Within optB88-vdW, a neutral Sb-on-Hf antisite defect (Sb_Hf) in tetragonal HfSb2 (space group P4/nmm, #129) (24-atom supercell, Sb-rich conditions) (remark: doubtful: it includes the strain energy of another functional's geometry) is found to have a formation enthalpy of 1.76 eV. Within rVV10, a neutral H interstitial in BeSe (space group P4/nmm) (64-atom cell, Se-rich) is found to have a formation enthalpy of 2.34 eV.